An O atom (bonded to 4 In; 3.50 Å from the defect) at an O vacancy holding two H (charge +2; as one H on metal and a hydroxyl; the missing O was bonded to 2 In and 2 Ga; nearest metals Ga at 1.8 Å, In at 2.4 Å, Ga at 2.4 Å, In at 2.4 Å and Ga at 3.4 Å) in amorphous indium gallium oxide with an atomic In:Ga ratio of 3:1 was studied in LAK on r2SCAN geometries (remark: such values missed their lab check; a learned potential made the glass), where its quadrupole coupling C_Q of ¹⁷O equals 3.39 MHz.
Within LAK on r2SCAN geometries, an O atom (bonded to 2 Ga and 1 Zn; 2.89 Å from the defect) at an O vacancy holding one H (charge -1; as H on metal; the missing O was bonded to 2 Ga and 2 Zn; nearest metals Zn at 1.8 Å, Zn at 2.2 Å, Ga at 2.7 Å, Ga at 3.1 Å and Ga at 3.4 Å) in amorphous multicomponent oxide with In, Ga and Zn cations in a mole ratio of 1:3:6 (remark: such values missed their lab check; a learned potential made the glass; it may ionize in a larger cell; metals trap two of the electrons, and in HSE06 such forms are almost never as stable as charge +1) is found to have a quadrupole coupling C_Q of ¹⁷O of 4.75 MHz.
Within r2SCAN, an O atom (bonded to 2 Ga; to 3 Ga without the defect; 3.10 Å from the defect) at interstitial H (charge -1; as H on metal; nearest metals Ga at 1.6 Å, Zn at 2.1 Å, Ga at 2.3 Å, Ga at 2.9 Å and Ga at 3.1 Å) in amorphous gallium zinc oxide with an atomic Ga:Zn ratio of 2:1 (remark: such values missed their lab check; a learned potential made the glass; usually not the lowest form at this charge; includes a lasting rearrangement of the glass) is found to have a quadrupole coupling C_Q of ¹⁷O of 5.24 MHz and a field-gradient asymmetry η of 0.88.
Within r2SCAN, an O atom (bonded to 1 Ga and 3 Zn; 2.53 Å from the defect) at interstitial H (charge -1; as H on metal; nearest metals Zn at 1.7 Å, Ga at 1.7 Å, Zn at 2.7 Å, Zn at 3.0 Å and Zn at 3.1 Å) in amorphous gallium zinc oxide with an atomic Ga:Zn ratio of 1:2 (remark: such values missed their lab check; a learned potential made the glass; usually not the lowest form at this charge) is found to have a quadrupole coupling C_Q of ¹⁷O of 1.94 MHz and a field-gradient asymmetry η of 0.26.
An O atom (bonded to 2 In, 1 Ga and 1 Zn; to 1 In, 1 Ga and 1 Zn without the defect; 2.71 Å from the defect) at an O vacancy (charge +2; the missing O was bonded to 1 In and 2 Ga; nearest metals Ga at 1.7 Å, In at 2.3 Å, Ga at 2.9 Å, Ga at 3.0 Å and In at 3.5 Å) in amorphous multicomponent oxide with In, Ga and Zn cations in a mole ratio of 3:2:1 was studied in HSE06 on r2SCAN geometries (remark: such values missed their lab check; a learned potential made the glass; the sign means little, as η is near 1), where its quadrupole coupling C_Q of ¹⁷O equals 4.66 MHz.
Within HSE06 on r2SCAN geometries, an O atom (bonded to 3 In and 1 Zn; 3.23 Å from the defect) at an O vacancy with one H 3.3 Å away (charge -1; as H on metal; the missing O was bonded to 2 Ga and 1 Zn; the metals nearest to the vacant site are Ga at 1.6 Å, In at 2.0 Å, Ga at 2.2 Å, Zn at 3.3 Å and In at 3.7 Å) in amorphous multicomponent oxide with In, Ga and Zn cations in a mole ratio of 10:1:1 (remark: such values missed their lab check; a learned potential made the glass; it may ionize in a larger cell; metals trap two of the electrons, and in HSE06 such forms are almost never as stable as charge +1; includes a lasting rearrangement of the glass) is found to have a quadrupole coupling C_Q of ¹⁷O of -3.01 MHz.
An O atom (bonded to 2 In and 1 Ga; 3.18 Å from the defect) at an O vacancy (charge +2; the missing O was bonded to 1 In and 2 Ga; nearest metals Ga at 1.8 Å, Ga at 2.3 Å, In at 2.5 Å, In at 3.1 Å and In at 3.4 Å) in amorphous In-Ga oxide (In:Ga = 1:1) was studied in HSE06 on r2SCAN geometries (remark: such values missed their lab check; a learned potential made the glass; the sign means little, as η is near 1), where its quadrupole coupling C_Q of ¹⁷O equals -4.73 MHz.
Within LAK on r2SCAN geometries, an O atom (bonded to 3 In and 1 Ga; 3.20 Å from the defect) at an O vacancy (charge 0; the missing O was bonded to 2 In and 1 Ga; nearest metals In at 1.9 Å, In at 2.1 Å, Ga at 2.2 Å, In at 3.6 Å and In at 3.6 Å) in amorphous In-Ga oxide (In:Ga = 2:1) (remark: such values missed their lab check; a learned potential made the glass; it may ionize in a larger cell) is found to have a quadrupole coupling C_Q of ¹⁷O of 2.01 MHz.
An O atom (bonded to 3 Ga; 3.02 Å from the defect) at an O vacancy holding one H (charge +1; as H on metal; the missing O was bonded to 3 Ga; nearest metals Ga at 1.9 Å, Ga at 2.0 Å, Ga at 2.4 Å, Ga at 2.8 Å and Ga at 3.6 Å) in amorphous Ga2O3 was studied in r2SCAN (remark: such values missed their lab check; a learned potential made the glass), where its quadrupole coupling C_Q of ¹⁷O equals 4.86 MHz and its field-gradient asymmetry η equals 0.16.
An O atom (bonded to 2 In and 1 Zn at 1.98 to 2.12 Å) in amorphous indium zinc oxide with an atomic In:Zn ratio of 2:1 (defect-free, quenched sample 8) was studied in HSE06 on r2SCAN geometries (remark: such values missed their lab check; a learned potential made the glass), where its quadrupole coupling C_Q of ¹⁷O equals 4.72 MHz.
An O atom (of a hydroxyl; neighbours Ga at 1.87 Å (which has 4 O), Ga at 2.19 Å (5 O); H at 0.972 Å; 0.97 Å from the defect) at interstitial H (charge +1; as a hydroxyl; nearest metals Ga at 2.3 Å, Ga at 2.8 Å, Ga at 2.9 Å, Zn at 2.9 Å and Ga at 3.1 Å) in amorphous gallium zinc oxide with an atomic Ga:Zn ratio of 5:1 was studied in r2SCAN (remark: such values missed their lab check; a learned potential made the glass), where its quadrupole coupling C_Q of ¹⁷O equals -6.61 MHz and its field-gradient asymmetry η equals 0.78.
Within HSE06 on r2SCAN geometries, an O atom (bonded to 1 In and 2 Zn at 1.87 to 1.99 Å) in amorphous multicomponent oxide with In, Ga and Zn cations in a mole ratio of 1:2:1 (defect-free, quenched sample 8) (remark: such values missed their lab check; a learned potential made the glass) is found to have a quadrupole coupling C_Q of ¹⁷O of 5.93 MHz.
An O atom (bonded to 3 In; to 3 In and 1 Ga without the defect; 3.40 Å from the defect) at interstitial H (charge +1; as a hydroxyl; nearest metals In at 2.4 Å, Zn at 2.6 Å, In at 2.6 Å, In at 2.9 Å and Ga at 3.0 Å) in amorphous multicomponent oxide with In, Ga and Zn cations in a mole ratio of 3:1:1 was studied in HSE06 on r2SCAN geometries (remark: such values missed their lab check; a learned potential made the glass), where its quadrupole coupling C_Q of ¹⁷O equals 4.29 MHz.
An O atom (bonded to 4 Zn; 3.17 Å from the defect) at an O vacancy holding one H (charge +1; as H on metal; the missing O was bonded to 1 In and 3 Zn; nearest metals Zn at 1.8 Å, In at 2.1 Å, Zn at 2.5 Å, Zn at 2.6 Å and Zn at 2.9 Å) in amorphous indium zinc oxide with an atomic In:Zn ratio of 1:3 was studied in r2SCAN (remark: such values missed their lab check; a learned potential made the glass), where its quadrupole coupling C_Q of ¹⁷O equals -2.01 MHz and its field-gradient asymmetry η equals 0.08.
Within r2SCAN, an O atom (bonded to 3 Ga; 3.16 Å from the defect) at an O vacancy (charge 0; the missing O was bonded to 2 Ga and 1 Zn; nearest metals Ga at 1.2 Å, Ga at 1.6 Å, Zn at 2.1 Å, Zn at 2.8 Å and Ga at 3.2 Å) in amorphous gallium zinc oxide with an atomic Ga:Zn ratio of 1:1 (remark: such values missed their lab check; a learned potential made the glass) is found to have a quadrupole coupling C_Q of ¹⁷O of 5.61 MHz and a field-gradient asymmetry η of 0.42.
Within HSE06 on r2SCAN geometries, an O atom (bonded to 3 Ga at 1.84 to 1.95 Å) (the higher in coupling of 2 such) in amorphous In-Ga oxide (In:Ga = 1:5) (defect-free, quenched sample 7) (remark: such values missed their lab check; a learned potential made the glass) is found to have a quadrupole coupling C_Q of ¹⁷O of 5.57 MHz.
An O atom (bonded to 1 In, 1 Ga and 1 Zn; 2.60 Å from the defect) at an O vacancy with one H 2.4 Å away (charge -1; as H on metal; the missing O was bonded to 1 Ga and 2 Zn; the metals nearest to the vacant site are Zn at 1.5 Å, Ga at 1.6 Å, Zn at 1.6 Å, Zn at 3.5 Å and Ga at 3.6 Å) in amorphous InGaZnO4 of low density (5.24 g/cm³) was studied in r2SCAN (remark: such values missed their lab check; a learned potential made the glass; metals trap two of the electrons, and in HSE06 such forms are almost never as stable as charge +1), where its quadrupole coupling C_Q of ¹⁷O equals 4.95 MHz and its field-gradient asymmetry η equals 0.59.
Within HSE06 on r2SCAN geometries, an O atom (bonded to 2 In and 3 Zn; 3.73 Å from the defect) at two interstitial H from a split H2 (charge 0; as one H on metal and a hydroxyl; the metals nearest to either H are Zn at 1.6 Å, Zn at 2.4 Å, Zn at 2.4 Å, Zn at 2.5 Å and In at 2.6 Å) in amorphous indium zinc oxide with an atomic In:Zn ratio of 1:2 (remark: such values missed their lab check; a learned potential made the glass) is found to have a quadrupole coupling C_Q of ¹⁷O of -1.95 MHz.
Within LAK on r2SCAN geometries, an O atom (bonded to 2 In and 2 Ga; 3.65 Å from the defect) at an O vacancy (charge +2; the missing O was bonded to 1 In and 2 Ga; nearest metals Ga at 2.1 Å, In at 2.1 Å, Ga at 2.2 Å, Ga at 2.6 Å and Ga at 3.4 Å) in amorphous indium gallium oxide with an atomic In:Ga ratio of 1:2 (remark: such values missed their lab check; a learned potential made the glass; the sign means little, as η is near 1) is found to have a quadrupole coupling C_Q of ¹⁷O of -1.35 MHz.
An O atom (neighbours Ga at 1.83 Å (which has 4 O), Ga at 1.87 Å (4 O), In at 2.20 Å (6 O); 3.54 Å from the defect) at interstitial H (charge -1; as H on metal; nearest metals Zn at 1.6 Å, Zn at 1.8 Å, In at 2.6 Å, Ga at 3.1 Å and Ga at 3.4 Å) in amorphous In-Ga-Zn oxide (In:Ga:Zn = 2:3:1) was studied in LAK on r2SCAN geometries (remark: such values missed their lab check; a learned potential made the glass; usually not the lowest form at this charge; includes a lasting rearrangement of the glass), where its quadrupole coupling C_Q of ¹⁷O equals 3.81 MHz and its field-gradient asymmetry η equals 0.88.
An O atom (bonded to 2 In and 2 Zn at 1.96 to 2.26 Å) in amorphous multicomponent oxide with In, Ga and Zn cations in a mole ratio of 1:4:1 (defect-free, quenched sample 8) was studied in HSE06 on r2SCAN geometries (remark: such values missed their lab check; a learned potential made the glass; the sign means little, as η is near 1), where its quadrupole coupling C_Q of ¹⁷O equals 2.03 MHz.
Within HSE06 on r2SCAN geometries, an O atom (bonded to 1 In and 3 Zn; 3.23 Å from the defect) at an O vacancy with one H 4.6 Å away (charge -1; as H on metal; the missing O was bonded to 3 In and 1 Zn; the metals nearest to the vacant site are In at 1.7 Å, In at 2.3 Å, In at 2.5 Å, In at 2.5 Å and Zn at 3.5 Å) in amorphous indium zinc oxide with an atomic In:Zn ratio of 1:1 (remark: such values missed their lab check; a learned potential made the glass; it may ionize in a larger cell; metals trap two of the electrons, and in HSE06 such forms are almost never as stable as charge +1) is found to have a quadrupole coupling C_Q of ¹⁷O of 3.30 MHz.
An O atom (bonded to 2 In and 1 Zn; 3.71 Å from the defect) at an O vacancy holding one H (charge -1; as H on metal; the missing O was bonded to 2 In and 2 Zn; nearest metals In at 1.4 Å, In at 2.3 Å, Zn at 2.4 Å, Zn at 3.1 Å and Zn at 3.1 Å) in amorphous multicomponent oxide with In, Ga and Zn cations in a mole ratio of 2:1:3 was studied in LAK on r2SCAN geometries (remark: such values missed their lab check; a learned potential made the glass; it may ionize in a larger cell; metals trap two of the electrons, and in HSE06 such forms are almost never as stable as charge +1), where its quadrupole coupling C_Q of ¹⁷O equals 4.51 MHz.